{"compound": "reaction Ru(EtCp)(dmpd)* → Ru(cyclo[C(CHCH3)CHCHCHCH])(dmpd)* + H* on Ru(0001) precovered with 0.6 dmpd per nm²", "system": "1.59 nm² cell, dmpd: 2,4-dimethylpentadienyl", "method": "r²SCAN+rVV10//rev-vdW-DF2", "remark": "the same calculation in rev-vdW-DF2 missed its lab check on clean surfaces' barriers; any barrier to entering the layer is left out", "E_TS − E(gas-phase reactant) [eV]": -1.29}
{"compound": "InGaZnO₄ (amorphous, OH-terminated, rearranged) with Br substituted for OH at an areal density of 0.9 nm⁻²", "system": "reaction OH(surface) + HBr(g) → Br(surface) + H2O(g), A = 1.16 nm² per surface cell", "method": "RPBE//r²SCAN+rVV10", "remark": "not checked against measurements; one patch of a glass that a learned potential made", "mean differential reaction energy over the range from zero to this coverage [eV]": -1.10}
{"compound": "amorphous In-Ga oxide (In:Ga = 3:1)", "system": "O atom (neighbours Ga at 1.91 Å (which has 4 O), Ga at 1.98 Å (4 O), In at 2.23 Å (5 O), In at 2.27 Å (5 O)), defect-free, quenched sample 1, 1 eV broadening, energy scale calibrated to ZnO's measured peak", "method": "r²SCAN with half a core hole", "remark": "such values missed their lab check; a learned potential made the glass", "O K-edge XANES onset energy at σ = 0.25 Mb [eV]": 532.53, "absorption-weighted mean photon energy ⟨E⟩ at the O K edge from 528 to 548 eV [eV]": 538.68, "position of the 1st of 2 absorption peaks at the O K edge [eV]": 535.6, "absorption peak position E_peak at the O K edge (peak 2 of 2) [eV]": 538.3}
{"compound": "hydroxylated MgO(111) surface with 13.1 bridging OH groups per nm²", "system": "F atom (in C2F3O2; bonded to C; accepting an H bond from O; one of 3 alike) of the adsorbed product of the step OH* + CF3COOH → O2CCF3* + H2O, θ = 1.09 nm⁻²", "method": "PBEsol ΔSCF on r²SCAN+rVV10 geometries", "remark": "its lab check passed, but had no case like this; the product may have lower forms", "F 1s binding energy (referenced to the vacuum level of the adsorbate-free surface, calibrated to one measured line) [eV]": 691.75}
{"compound": "amorphous ternary oxide containing gallium and zinc in a mole ratio of 5 to 1", "system": "Ga atom (bonded to 4 O; 2.40 Å from the defect) at interstitial H (charge -1; as a hydroxyl; nearest metals Ga at 2.4 Å, Ga at 2.6 Å, Ga at 2.6 Å, Ga at 2.8 Å and Zn at 2.8 Å)", "method": "r2SCAN", "remark": "such values missed their lab check; a learned potential made the glass; it may ionize in a larger cell; metals trap two of the electrons, and in HSE06 such forms are almost never as stable as charge +1; includes a lasting rearrangement of the glass", "NQCC C_Q for Ga-71 [MHz]": 7.8, "asymmetry η_Q of the quadrupole coupling tensor": 0.79}
{"compound": "gas-phase formation of Ir(CH₃)(CO)₄ and AlH(CH₃)₂ from IrH(CO)₄ and Al(CH₃)₃ via ligand exchange", "method": "r²SCAN-D4//ωB97X-D3(BJ)", "remark": "not checked against measurements", "heat of reaction ΔH at 298 K [kJ mol⁻¹]": 75.4}
{"compound": "Al–Ce co-doped polar o-phase HfO₂ (Pca2_1) with Al on 12.5% and Ce on 6.25% of cation sites, compensated by vacancies on 3.12% of O sites", "system": "0 GPa, Hf₂₆Al₄Ce₂O₆₂ quasirandom supercell, single configuration", "method": "PBEsol", "remark": "not checked against measurements", "orientationally averaged ε_∞": 5.13}
{"compound": "pair of neutral Rb and Sr atoms in vacuum", "system": "lowest-lying state found, rV(r)/(Z_1Z_2) in atomic units", "method": "scalar-relativistic r²SCAN", "remark": "not checked against measurements", "screening function χ at an internuclear separation of 2.2 Å": 0.000537, "screening function χ at an internuclear separation of 2.4 Å": 0.000362, "screening function χ at an internuclear separation of 2.6 Å": 0.000256, "screening function χ at an internuclear separation of 2.8 Å": 0.000187, "screening function χ at an internuclear separation of 3 Å": 0.000138, "screening function χ at an internuclear separation of 3.25 Å": 9.67e-05}
{"compound": "gaseous GeH2Br2", "system": "name: dibromogermane", "method": "binary-encounter-Bethe (BEB) theory on Hartree-Fock orbitals with an ωB97M-V threshold", "remark": "not checked against measurements", "maximum total electron-impact ionization cross section [Å²]": 11.8, "electron energy at which the ionization cross section peaks [eV]": 62}
{"compound": "the reaction MoI4* → MoI3* + I* on Si-terminated Mo3Si(110)", "method": "r²SCAN+rVV10//rev-vdW-DF2", "remark": "the same calculation in rev-vdW-DF2 missed its lab check; it probably has a faster way to split", "reaction barrier measured from the adsorbed reactant [eV]": 0.30, "E_TS − E(gas-phase reactant) [eV]": -3.51}
{"compound": "fluorinated wurtzite ZnO (101̄0) surface with an F coverage of 11.9 nm⁻²", "system": "ligand transfer F* + CCl4 → Cl* + CFCl3, which hands Cl to a top Zn atom (originally bonded to 4 F and 1 O), A = 1.34 nm² per surface cell", "method": "HSE06-D3(BJ)//r²SCAN+rVV10", "remark": "r2SCAN+rVV10 missed its lab check on barriers; a higher saddle may lie on the way; the product has a lower form; the surface is metastable, as it has a lower form", "highest overall barrier between any state and a later state, with the desorption step counted [eV]": 0.79}
{"compound": "gaseous RhCl2(OH)⁺", "system": "doublet, cation of: dichloro(hydroxo)rhodium", "method": "B2GP-PLYP-D3(BJ)//ωB97X-D3(BJ)", "quartet-state electronic energy with respect to the doublet state [eV]": 0.17}
{"compound": "aqueous cleavage of the Si-O bond of Si(OH)-O at a corner of the prism Si6O9, on the edge between its two triangles, whose other corners bear H (a cluster model of SiO2) by acid hydrolysis with H3O⁺", "system": "explicit solvation by 3 further H2O, 1 mol dm⁻³ etchant, by an associative mechanism", "method": "PBE0-D3(BJ)/SMD//B3LYP-D4", "remark": "this method missed its lab check; probably too high, as the hydronium must stay beside the bond", "ΔG‡ at 25 °C (maximum rise in G from the reactants or any prior minimum) [kJ mol⁻¹]": 100.6, "common logarithm of the transition-state theory (TST) rate per bond per second in 1 molar etchant at 25 °C": -4.8}
{"compound": "Si(100)-(2×1) with NH₂-Si-Si-H dimers, all oriented the same way along the row", "system": "reaction N-H* + InMe3 → N-InMe2* + CH4 (first ligand exchange), lateral cell area of 1.18 nm²", "method": "HSE06-D3(BJ)//r²SCAN+rVV10", "remark": "not checked against measurements", "pre-reaction adsorption energy, negative when bound [eV]": -1.02, "reaction energy after desorption of the gaseous product, relative to the separated reactants [eV]": -1.46, "reaction energy from separated reactants to adsorbed products, before desorption [eV]": -1.66, "E_des of the gaseous product [eV]": 0.20}
{"compound": "dimerized Si₀.₅Ge₀.₅(100) (2×1) with one H at each end of every dimer, after O adsorption at an areal density of 3.3 atoms per nm²", "system": "reaction H2O(g) → O(surface) + H2(g), A = 1.23 nm² per surface cell", "method": "r²SCAN+rVV10", "remark": "this method missed its lab check on metals; a rebuilt layer, which a real surface needn't reach; one random arrangement of the alloy", "mean differential reaction energy over the range from zero to this coverage [eV]": -1.37}
{"compound": "vacuum-separated Hf₀.₅Zr₀.₅O₂ (001) slab containing 6 cation layers and constructed from the monoclinic structure (space group P21/c)", "system": "ordering: alternating Hf/Zr planes, biaxial strain: -1.5%, adsorbates: none", "method": "r²SCAN+rVV10", "remark": "not checked against measurements", "γ_surf (mean of both faces, relative to the equally strained crystal) [J m-2]": 1.85, "excess energy over the strain-free bulk monoclinic polymorph (P21/c) [meV per cation]": 520.3, "E_rel of the parent bulk at equal strain (ref. unstrained bulk m-phase, P21/c) [meV per cation]": 22.1, "size of the vacuum-level shift from one face to the other [eV]": 0.12}
{"compound": "Cu₂O(100) with 5.6 bridging OH/nm² (model of native copper oxide)", "system": "reaction [C4H9O3P]H* + Hf(NMe2)4 → [C4H9O3P]Hf(NMe2)3* + HNMe2 (Hf(NMe2)4 = tetrakis(dimethylamido)hafnium) at a full inhibitor layer of butylphosphonic acid (bound by BuPO3H2 + OH* → PC4H10O3* + H2O; 5.6 per nm²), less one molecule per cell,, supercell area 1.43 nm², p_gas = 10 Pa", "method": "transition-state theory on r²SCAN+rVV10", "remark": "not checked against measurements; a higher saddle may lie on the way; a surface atom is drawn up, over an unknown barrier; from a constrained structure, not a true saddle; includes a rearrangement of the surface; the reference layer relaxed to a lower form; the top may be a constrained point on the way into the layer; with estimated vibrations", "E_a(from adsorbed state, 250 °C) in the Arrhenius rate law [eV]": 2.46, "log10 of the frequency factor for reaction of the adsorbed molecule in s⁻¹ at 250 °C": 9.9, "log10[k(250 °C)/s⁻¹] for the adsorbed precursor state reacting": -13.8, "log10 γ (γ = reaction probability per collision) at 250 °C": -27.0}
{"compound": "cubic ZrN", "space_group": "Fm3̄m, no. 225", "system": "randomly distributed N vacancies, c = 12.0/100 per lattice site, or 24% relative to N sites only", "method": "PBEsol", "typical N–N NN distance [Å]": 3.21, "typical separation of N from its nearest Zr neighbour [Å]": 2.23, "typical Zr–Zr NN distance [Å]": 3.13}
{"compound": "reaction of water with SiF₃–CH₂SiH₃ (model compound for SiC or SiCO) that cleaves the Si–C linkage in aqueous solution", "system": "+3 explicit H2O, pure H2O, associative", "method": "ωB97M-V/C-PCM//B3LYP-D4", "remark": "this method missed its lab check; the change with temperature is unreliable", "log10 of the Eyring rate constant per bond (s⁻¹) in pure water at 80 °C": -11.9, "log10 of the Eyring rate constant per bond (s⁻¹) in pure water at 160 °C": -8.9}
{"compound": "anatase cell of 8 TiO₂ units with 2 La and 1 Mo occupying Ti positions", "system": "lowest-energy configuration found, zero stress, space group P1", "method": "HSE06 on r²SCAN+rVV10 geometries", "remark": "not checked against measurements; the anatase cell is probably only metastable; the anatase cell is partly reconstructed", "calculated electronic band gap [eV]": 3.59}
{"compound": "adsorbed indium cluster of 6 atoms on single-layer WSe₂", "system": "best structure from the search, no reaction with the substrate", "method": "PBEsol", "remark": "the same calculation in r2SCAN+rVV10 missed its lab check; a larger cell may hold a lower, longer shape", "reaction energy for cluster(N) → cluster(N−1) + isolated adatom, all adsorbed [eV]": 1.45}
{"compound": "gaseous TaBr2⁻", "system": "triplet, anion of: tantalum dibromide", "method": "B2GP-PLYP-D3(BJ)//ωB97X-D3(BJ)", "remark": "the singlet is spin-contaminated, so the true gap is probably about twice this; a ground state's spin is unsure", "E(singlet) − E(triplet) [eV]": 0.21}
{"compound": "reaction vtms* → Si(CH3)2(CHCH2)* + CH3* on Cu(111)", "system": "vtms: vinyltrimethylsilane, SiC5H12", "method": "rev-vdW-DF2", "breaking Si-C bond distance at the TS [Å]": 2.25, "rigid-slab imaginary frequency at the first-order saddle point, given as a positive number [cm-1]": 177, "net QTAIM charge on the adsorbate in the transition state [e]": -0.15, "E_ZPE(TS) − E_ZPE(IS) [eV]": -0.03}
{"compound": "gaseous Co(dmae)3", "system": "dmae: 2-dimethylaminoethoxo", "method": "PBE0-D3(BJ)", "remark": "a ground state's spin is unsure", "closest Co-O separation between the central atom and its ligands [Å]": 1.824, "longest Co–O distance from central atom to ligand [Å]": 1.920, "closest Co-N separation between the central atom and its ligands [Å]": 1.977, "longest Co–N distance from central atom to ligand [Å]": 4.355, "intrinsic atomic orbital partial charge on the central cobalt [e]": 1.37, "Bader charge of the central Co atom [e]": 1.47}